Computed values

When a sheet of Sb4Se3Te3 (Cm) (1 layer) is calculated with rev-vdW-DF2 (remark: doubtful), the E_vac − E_CBM is 4.76 eV. We ran r2SCAN meta-GGA on the (0001) surface plane of Zr3C2 (R-3c) (slab thickness = 8.0 Å) and found that its surface formation energy is 1.17 J/m^2. When a sheet of Sc4SeTe4S is calculated with DFT (PBE), the ionization potential is 5.18 eV. We ran DFT-LDA on the point defect Al_As^{0} (next to 1 Al and 3 Ga) in Ga2AlAs3 (P21) (pure-element reservoirs, 24-atom supercell) (remark: doubtful: it includes the strain energy of another functional's geometry) and found that its energy of formation is 2.49 eV. We ran B3LYP on Al6PAs2Sb3 (P3m1) and found that its calculated largest gap near E_F is 1.600 eV and its calculated HOMO-LUMO gap is 1.600 eV. We ran PBE+D4 on lithium aluminum disulfide (R3m) and found that its calculated band-gap energy is 1.52 eV. When Ga substituting for Zn in NaZnSb (P4/nmm) (1 in 8) is calculated with r2SCAN meta-GGA, the ΔE_sub is 0.35 eV. When the point defect V_Li^{0} (site 1 of 2) in Li2TaNbO6 (R3) (supercell of 40 atoms) is calculated with DFT (PBEsol), the average nearest-neighbor outward relaxation at the defect site is 0.104 Å and the max. displacement of host atoms is 0.128 Å. We ran DFT (PBEsol) on MgCdIn4O8 (F-43m) and found that its volume is 13.6 Å^3/atom. We ran rigid-ion Morse (force field) on the (110) surface plane of rutile titania (P42/mnm) (slab thickness = 12.9 Å) and found that its surface formation energy is 1.65 J/m^2. As measured, TiO2 (rutile, P42/mnm) has a mean surface energy of 2.2 J/m² (anhydrous surface). When the point defect Sn_Na in sodium hydride (Fm-3m) (1 out of 16) is calculated with r2SCAN meta-GGA, the total magnetic moment per cell is 0.999 μB and the largest single-site spin moment (m_max) is 0.229 μB. When the (110) surface plane of ThSi2-type barium digermanide (slab thickness = 8.3 Å) is calculated with PW91, the electron work function is 3.15 eV.